r2SCAN+rVV10 run on clean Ru(0001), band of the bend of CH bonded to two C and Ru (mixed with the skeletal bend at CH bonded to two C and Ru; the 5th highest in wavenumber of 7 such; one mode per cell) at the reacting site after the step aniline → NHPh* + H* (aniline dissociates at a bond to H), 1.0 nm² per periodic cell (remark: the product may have lower forms) finished: share of the named motion in the band = 75 %
r2SCAN+rVV10 run on alpha-cristobalite SiO2 (101) surface carrying 4.9 × 10¹⁴ single silanols/cm², band of the bend of OH bonded to Si (mixed with the motion of the slab's own bonds; the lower in wavenumber of 2 such; one mode per cell) at the reacting site after the step O-H* + SiH2I2 → O-SiH2I* + HI, 1.6 nm² per periodic cell (remark: the product may have lower forms; less sure, as it couples to atoms that were held) finished: share of the named motion in the band = 52 %
r2SCAN+rVV10 run on NH2/H-terminated Si(100)-(2×1) (one of each per dimer, all NH2 on the same side of the dimer row), band of the antisymmetric Hf-Cl stretch of Cl bonded to Hf (mixed with the motion of the slab's own bonds; one mode per cell) at the reacting site after the step N-H* + HfCl4 → N-HfCl3* + HCl, 1.2 nm² per periodic cell (remark: the product may have lower forms; less sure, as it couples to atoms that were held) finished: share of the named motion in the band = 61 %
r2SCAN+rVV10 run on β-Si3N4(0001) with 6.0 NH2 and 6.0 NH per nm², band of the rock of NH2 bonded to Hf and Si (mixed with the twist of NH2 bonded to Hf and Si; one mode per cell) at the reacting site before the step N-HfCl3* + NH3 → N-HfCl2(NH2)* + HCl (earlier: HfCl4 binds at N-H and loses Cl as HCl), 1.5 nm² cell (remark: less sure, as it couples to atoms that were held) finished: share of the named motion in the band = 40 %
r2SCAN+rVV10 run on hydroxylated (-111)-oriented monoclinic HfO2 surface with 2.3 × 10¹⁴ terminal and 2.3 × 10¹⁴ bridging OH per cm², band of the Hf-O stretch of OH bonded to Hf (mixed with the motion of the slab's own bonds; one mode per cell) at the reacting site before the step O-H* + ZnEt2 → O-ZnEt* + C2H6, 1.3 nm² per periodic cell (remark: less sure, as it couples to atoms that were held) finished: share of the named motion in the band = 40 %
r2SCAN+rVV10 run on amorphous Al2O3 with 7.2 OH per nm², band of the bend of OH bonded to Al (mixed with the Al-O stretch of OH bonded to Al; the higher in wavenumber of 2 such; 2 modes per cell), 1.1 nm² cell (remark: one small patch, and a learned potential made the glass) finished: share of the named motion in the band = 48 %
r2SCAN+rVV10 run on clean Si0.75Ge0.25(001)-2×1, band of the wag of SiH2 bonded to two Si (mixed with the twist of SiH2 bonded to two Si; one mode per cell) at the reacting site after the step Si2H6(g) → Si2H5* + H* (at the two atoms of one dimer (bare Si and bare Si)), 2.4 nm² cell (remark: the product may have lower forms) finished: share of the named motion in the band = 51 %
r2SCAN+rVV10 run on clean Cu(111), band of the skeletal bend at CH bonded to two C (mixed with the skeletal bend at CH bonded to two C and Cu; skeletal bend at C bonded to two C and N; the 5th highest in wavenumber of 5 such; one mode per cell) at the reacting site after the step aniline → NHPh* + H* (aniline dissociates at a bond to H), 0.9 nm² per periodic cell (remark: the product may have lower forms) finished: share of the named motion in the band = 41 %
r2SCAN+rVV10 run on OH/H-terminated Ge(100)-(2×1) (one of each per dimer, all OH on the same side of the dimer row), band of the antisymmetric deformation of CH3 bonded to N (mixed with the antisymmetric deformation of CH3 bonded to C; scissor of CH2 bonded to C and N; 6 modes per cell) at the reacting site after the step O-H* + Hf(NEtMe)4 → O-Hf(NEtMe)3* + HNEtMe, 1.3 nm² per periodic cell (remark: the product may have lower forms) finished: share of the named motion in the band = 72 %
r2SCAN+rVV10 run on AlN(10-10) with NH2 and H coadsorbed one per site on all first-layer Al and N atoms respectively, band of the bend of NH bonded to Al and Si (mixed with the Al-N stretch of NH bonded to Al and Si; symmetric Si-C stretch of CH3 bonded to Si; the lower in wavenumber of 2 such; one mode per cell) at the reacting site after the step N-H* + SiMe3(NMe2) → N-SiMe3* + HNMe2, 0.9 nm² per periodic cell (remark: the product may have lower forms; less sure, as it couples to atoms that were held) finished: share of the named motion in the band = 26 %
r2SCAN+rVV10 run on amorphous InGaZnO4 surface with 6.9 OH groups per nm², band of the torsion of OH bonded to Ga (mixed with the bend of OH bonded to two Zn; 2 modes per cell), 1.2 nm² per periodic cell (remark: one small patch, and a learned potential made the glass) finished: share of the named motion in the band = 47 %
r2SCAN+rVV10 run on hydroxylated monoclinic ZrO2(-111), with 4.5 bridging OH per nm², band of the bend of OH bonded to Hf and Zr (the 2nd highest in wavenumber of 3 such; one mode per cell) at the reacting site after the step O-H* + HfCl4 → O-HfCl3* + HCl, 1.3 nm² cell (remark: the product may have lower forms; less sure, as it couples to atoms that were held) finished: share of the named motion in the band = 51 %